* amorphous Si₃N₄ surface with 4.3 NH₂ nm⁻² and 4.3 NH nm⁻², reaction N-H* + Hf(NMe2)4 → N-Hf(NMe2)3* + HNMe2 (Hf(NMe2)4 = tetrakis(dimethylamido)hafnium) at a full inhibitor layer of trichloro(propyl)silane (bound by Si(nPr)Cl3 + H* → SiC3H7Cl2* + HCl; 2.6 per nm²), at a gas pressure of 10 Pa, in a 1.16 nm² simulation cell: transition-state theory on HSE06-D3(BJ)//r²SCAN+rVV10 (remark: not checked against measurements; an unconfirmed saddle; its edge-sharing tetrahedra may be unusually reactive; one patch of a glass that a learned potential made; the slab has a lower form; with estimated vibrations) Arrhenius activation energy of the reaction from the adsorbed state at 250 °C 2.54 eV, log10[k(250 °C)/s⁻¹] for the adsorbed precursor state reacting -15.9, log k_b (base 10, backward reaction, s⁻¹) at 250 °C 8.1, log10 of the reactive sticking coefficient at 250 °C -28.2
* H-covered Ge(001)-2×1, reaction BCl3(g) + H* → BCl2* + HCl(g) (exchange with a surface group; the two bonds swap partners) at a surface Ge atom, 2.56 nm² cell: HSE06-D3(BJ)//r²SCAN+rVV10 (remark: not checked against measurements) activation energy from the adsorbed state 1.40 eV, E_TS − E(separated reactants) 0.97 eV, E_b,rev referenced to the adsorbed products 0.83 eV, maximum uphill energy along the full pathway through desorption, from any state to any later one 1.40 eV
* SiH₂OH(ads) → SiH₂(ads) + OH(ads) on Mo₃Si(110) with Si termination: rev-vdW-DF2 (remark: not checked against measurements) reaction energy at infinite separation of the adsorbed species 0.14 eV
* quartz (SiO₂) (P3₂21), carbon-magnesium pair (C(Si)–Mg(Si)), charge -2, C1 symmetry, local vibrational mode: the 2nd highest of 4, mostly of atoms other than the defect's C, in a phonon gap: r²SCAN modal KE fraction (nearby Si, 3rd highest value of 3) 0.04, normalized kinetic energy distribution (KED) weight in the mode for a neighboring O atom 1.27 Å away from the defect's C 0.02
* clean (110) surface of tungsten, (cyclopentadienyl)tris(dimethylamido)hafnium adsorbed on a full inhibitor layer of butylphosphonic acid (bound by BuPO3H2 → PC4H10O3* + ½ H2; 5.4 per nm²), at a gas pressure of 10 Pa, in a 1.48 nm² simulation cell: transition-state theory on rev-vdW-DF2//r²SCAN+rVV10 (remark: not checked against measurements; with estimated vibrations) log10 θ_eq of the intact molecule at 250 °C, neglecting reactions -10.3
* a-GaZnO (Ga:Zn = 1:5), O atom (bonded to 4 Zn; 3.14 Å from the defect) at interstitial H (charge -1; as a hydroxyl; nearest metals Ga at 2.4 Å, Zn at 2.5 Å, Zn at 2.5 Å, Zn at 2.6 Å and Zn at 3.0 Å): LAK on r²SCAN geometries (remark: such values missed their lab check; a learned potential made the glass; it may ionize in a larger cell; metals trap two of the electrons, and in HSE06 such forms are almost never as stable as charge +1; includes a lasting rearrangement of the glass) ¹⁷O QCC (C_Q) 1.47 MHz
* interstitial oxygen in low-density amorphous InGaZnO₄ (5.24 g/cm³), at a site where it rests at charge 0 as a peroxide ion, with O bonded to Ga at 1.87 Å, Zn at 2.11 Å, and O bonded to Ga at 1.91 Å, In at 2.54 Å: HSE06 (remark: a learned potential made the glass; not checked against measurements, and a related check on crystals missed; a single hole may be bound too weakly; one site in one model; a lower form of another sort isn't counted) E_CBM - E(0/-) 0.70 eV, E_CBM - E(-/2-) 1.65 eV, E(0/-) - E_VBM 1.66 eV, E(-/2-) - E_VBM 0.70 eV
* Si(100)-(2×1), with one OH and one H on each dimer, and every OH on the same side of the row, intact adsorbed AlEt3, coverage 0.85 per nm²: r²SCAN on r²SCAN+rVV10 geometries change in the vacuum energy level from the adsorbate-free to the adsorbate-covered surface 0.61 eV
* first transition state in the aqueous cleavage of the Ti-O bond of Ti(OH)3-OTi(OH)3 (a cluster model of TiO2) by HF2⁻ with NH4⁺, 3 further explicit waters, etchant at 1 mol/L, its parts already together, a path on which the metal first binds the new group; at this point: Ti-F forms: ωB97M-V/SMD//B3LYP-D4 WBI of the Ti–O bond to the leaving group 0.88, IAO atomic charge at the Ti centre 1.50 e, IAO partial charge of the leaving oxygen atom -0.77 e, bond order (Wiberg) of the nascent Ti–F bond 0.08
* gas-phase reaction MoHF4 → MoF3 + HF: transition-state theory on PBE0-D3(BJ) (remark: not checked against measurements; the products need a change of spin) lg(k∞/s⁻¹) at T = 200 °C -3.4, lg(k∞/s⁻¹) at T = 300 °C -0.4, lg(k∞/s⁻¹) at T = 400 °C 1.7
* gas-phase reaction BH2(CF3) → BH(CF3) + H: a collision-limit estimate on r²SCAN-D4//PBE0-D3(BJ) (remark: not checked against measurements) log10(k∞,max/s⁻¹) at 200 °C -30.3, log10(k∞,max/s⁻¹) at 300 °C -22.1, log10(k∞,max/s⁻¹) at 400 °C -16.3
* H₃PO₄-induced splitting of Ge(OH)₂F-OGe(OH)₃ (GeO₂ model cluster) at its Ge–O bond under aqueous conditions, with 3 extra explicit water molecules and 1 M etchant, via an associative route: LC-ωPBE-D3(BJ)/SMD//B3LYP-D4 (remark: this method missed its lab check) G(reactant complex) − G(separated reactants) at 25 °C 1.4 kJ/mol, ΔG of TS1 for Ge-O bond formation at 25 °C with respect to the separate reactants 10.4 kJ/mol, ΔG(INT1, adduct) at 25 °C relative to separated reactants -8.9 kJ/mol, Gibbs free energy change from the isolated reactants to the second transition state (hydrogen transfer) at 25 °C 15.2 kJ/mol, ΔG(IM2) relative to isolated reactants (adduct, T = 25 °C) 7.4 kJ/mol, ΔG(TS3, Ge–O cleavage) vs. separated reactants at 25 °C 35.3 kJ/mol
* [Ru(NH₃)(OH)₄(H₂O)](aq), oct., spin mult. 3: B3LYP-D4/C-PCM with 12 explicit outer waters average Ru–N(NH₃) bond distance 2.119 Å, average Ru–O(hydroxide) bond length 1.970 Å, mean ruthenium–oxygen distance for inner-sphere water ligands 2.081 Å, number of hydrogen bonds accepted from the solute by outer-shell water molecules 7, number of H-bonds accepted from outer-shell waters 6
* gas-phase ion-pair formation e⁻ + GaMe3(CO) → GaMe3⁻ + CO⁺ + e⁻: ωB97M-V//ωB97X-D3(BJ) (remark: not checked against measurements) thermochemical threshold at 0 K 14.57 eV
* bare Ru(0001) versus amorphous SiO2 with 4.1 OH per nm², initial uptake of AlCl3 after the inhibitor (dimethylamino)trimethylsilane (100 Pa; a layer with a one-molecule gap in each cell wherever it stays), precursor at 10 Pa: transition-state theory on r²SCAN+rVV10 (no better than guessing on published processes) (remark: this method missed its lab check on sticking probabilities; first steps on ideal surfaces, not a film's selectivity; one patch of a glass that a learned potential made; the reference surface relaxed to a lower form; the slab has a lower form; this approach missed its lab check on selectivity; uptake on Ru(0001) may be too high; uptake on SiO2 may be too high) log10 of the relative uptake rate on Ru(0001) versus SiO₂ at 150 °C 0.0, log10 of the relative uptake rate on Ru(0001) versus SiO₂ at 250 °C 0.0
* beta-SiC, tantalum at the carbon position, charge state +1, Ta relaxed off-center: r²SCAN Ta off-centering distance d_off 0.96 Å
* 3-atom Al cluster on Ru(0001), with a full layer of H in fcc hollows: r²SCAN+rVV10 (remark: this method missed its lab check; reactions weren't searched for, so a lower one may exist) energy of the surface-bond-breaking configuration relative to the lowest-energy intact configuration -0.13 eV
* Pb₂P₃O₁₀ (Cm), r2SCAN-relaxed structure, c < a < b: r²SCAN ρλ (constant λ, from direction-averaged σ) 43.3 ×10⁻¹⁶ Ω m²
* InMe3 adsorbed on fluorinated anatase TiO2(101), with 5.2 terminal F and 5.2 bridging F per nm², intact molecule, surface coverage 0.86 nm^-2: r²SCAN+rVV10 (remark: the gap nearly closes, so it's sensitive to the cell and method; at best metastable, as a reacted form is lower in r2SCAN+rVV10) nonlocal dispersion component of E_ads -0.33 eV
* reaction HCOOH* → CHOH* + O* on Rh(211) precovered with 1.7 hfac per nm², 1.78 nm² cell, hfac: hexafluoroacetylacetonate: r²SCAN+rVV10//rev-vdW-DF2 (remark: the same calculation in rev-vdW-DF2 missed its lab check on clean surfaces' barriers; the search may have missed a lower arrangement of the layer; the slab's lower magnetic state isn't used; the clean surface's cell may differ in width) change in transition-state energy from the clean surface, with both energies relative to the gas 0.09 eV
* gaseous Rh(allyl)(CO)3⁻, doublet, rearranged, anion of: (allyl)tricarbonylrhodium: ωB97X-D3(BJ) zero-point vibrational energy 2.492 eV
* Ga₂Pt₂Ba (P2₁/c), crystal structure from r²SCAN, cell edges b, c, a in order of increasing length: r²SCAN+SOC + Boltzmann transport with a constant mean free path (remark: the same calculation in r2SCAN missed its lab check; a component's sign depends on the scattering that is assumed; so anisotropic that a polycrystal's value can lie far from the mean) direction-averaged ordinary low-field Hall coefficient R_H at 295 K (negative for electrons) 4.81 ×10⁻¹⁰ m³/C
* V_O with added N near the a-Al₂O₃/a-InGaZnO₄ interface, a-InGaZnO₄ side of interface 1, d = 0.2 Å: HISS (remark: one site in one model; a metastable level in HSE06; the glass itself may hold the carrier; the same calculation in HSE06 missed its lab check) E_t − E_v (0/-1), a-InGaZnO₄ 2.90 eV
* SiI₂CH₂CHCH₂(ads) → SiICH₂CHCH₂(ads) + I(ads) on Si-terminated RhSi(011) (MnP type, axes b < a < c): rev-vdW-DF2 (remark: not checked against measurements) reaction energy at infinite separation of the adsorbed species -0.40 eV